r2SCAN gives trigonal NiCuAs$_{2}$ (space group P$\bar{3}$m1) (remark: without LO-TO splitting) an ω$_{max}$(Γ) of 260 cm⁻¹.
HSE06 gives Heusler FeCo2Ge (space group Fm-3m) (remark: without LO-TO splitting) an ω$_{max}$(Γ) of 253 cm⁻¹.